DFT results

Pb5S2Se2Te (space group R-3m) | MACE-MPA-0 (machine-learned potential) | formation energy from the elements -0.5 eV per atom
MoSi7C8 (space group R3m) | PET-MAD-S 1.6 (machine-learned potential) | formation energy from the elements -0.2 eV per atom
Mn3Ga (space group P63/mmc) | LDA | formation energy from the elements 0.0 eV per atom
GaAl₄AsSb₄ (space group P1) | r²SCAN | formation energy from the elements -0.3 eV per atom
Hf3MoW2N6 (space group P-62m) | rSCAN (remark: doubtful: it includes the strain energy of another functional's geometry) | formation energy from the elements -1.0 eV per atom
Ge₇C (space group Cm) | PBE+D3 (remark: doubtful: it includes the strain energy of another functional's geometry) | formation energy from the elements 0.3 eV per atom
PdNiSi₂ (space group Pmn2₁) | LDA (remark: doubtful: it includes the strain energy of another functional's geometry) | formation energy from the elements -0.6 eV per atom
ScAlN2 (space group I41/amd) | PBEsol | formation energy from the elements -1.6 eV per atom
Fe₃NiB₂ (space group Fmm2) | PET-OMat-S (machine-learned potential) | formation energy from the elements -0.3 eV per atom
SrCaCd₄Sb₄ (space group P3̄m1) | PBEsol | formation energy from the elements -0.5 eV per atom
HfSeTe (space group P3m1) | PET-MAD-S 1.6 (machine-learned potential) (remark: doubtful: it includes the strain energy of another functional's geometry) | formation energy from the elements -1.2 eV per atom
SnHgSeTe (space group R3m) | PET-MAD-S 1.6 (machine-learned potential) (remark: doubtful: it includes the strain energy of another functional's geometry) | formation energy from the elements -0.2 eV per atom
ScHf₂C₃ (space group P3̄m1) | SevenNet-0 (machine-learned potential) | formation energy from the elements -0.8 eV per atom
Mg₆SiSnGe (space group Imm2) | PET-MAD-S 1.6 (machine-learned potential) | formation energy from the elements -0.3 eV per atom
orthorhombic lanthanum tantalate | PBE | formation energy from the elements -3.2 eV per atom
Sn₂BiNbO₆ (space group R3), free-standing 2D crystal, 1 ML | r²SCAN+rVV10 | formation energy from the elements -1.8 eV per atom
WVS₄ (space group P6̄m2) | r²SCAN+rVV10 | formation energy from the elements -1.1 eV per atom
Sc2Ge2S5 (space group P-3m1) | SCAN (remark: doubtful: it includes the strain energy of another functional's geometry) | formation energy from the elements -1.3 eV per atom
AuIn₄ (space group Ccce) | PBEsol (remark: doubtful: it includes the strain energy of another functional's geometry) | formation energy from the elements -0.1 eV per atom
SbAsP₂ (space group P1) | r²SCAN+D3(BJ) (remark: doubtful: it includes the strain energy of another functional's geometry) | formation energy from the elements 0.1 eV per atom
rock-salt potassium fluoride | WC (remark: doubtful: it includes the strain energy of another functional's geometry) | formation energy from the elements -2.7 eV per atom [experiment: formation enthalpy -568.6 kJ/mol (298 K)]
Mg5ZnO6 (space group P31m) | SevenNet-l3i5 (machine-learned potential) | formation energy from the elements -2.4 eV per atom
SrBiO₂Br (space group Cmcm) | SevenNet-l3i5 (machine-learned potential) | formation energy from the elements -2.0 eV per atom
CsGeBr2Cl (space group Cm) | PET-MAD-S 1.6+D3(BJ) (machine-learned potential) | formation energy from the elements -1.5 eV per atom
InSc₂N₃ (space group Amm2) | LDA (remark: doubtful: it includes the strain energy of another functional's geometry) | formation energy from the elements -1.5 eV per atom
MgMn6Sn6 (space group P6/mmm) | LDA (remark: doubtful: it includes the strain energy of another functional's geometry) | formation energy from the elements 0.2 eV per atom
SnPt2Se6 (space group C2/m), sheet, 1 layer | PBE (remark: doubtful: it includes the strain energy of another functional's geometry) | formation energy from the elements -0.4 eV per atom
In6WO12 (space group R-3) | PBE | formation energy from the elements -1.7 eV per atom
rubidium magnesium chloride (space group P6₃/mmc) | LDA (remark: doubtful: it includes the strain energy of another functional's geometry) | formation energy from the elements -2.1 eV per atom
PtNiGe₂ (space group Pmn2₁) | LDA | formation energy from the elements -0.4 eV per atom
BiSb₃Se₂Te₄ (space group Pm) | PBEsol (remark: doubtful: it includes the strain energy of another functional's geometry) | formation energy from the elements -0.2 eV per atom
InGaSe₂ (space group R3m), free-standing 2D crystal, 1 ML | PBE (remark: doubtful: it includes the strain energy of another functional's geometry) | formation energy from the elements -0.5 eV per atom